Calculated properties

AgLiO (P4/mmm, No. 123) by PBE -> bulk modulus K 77 GPa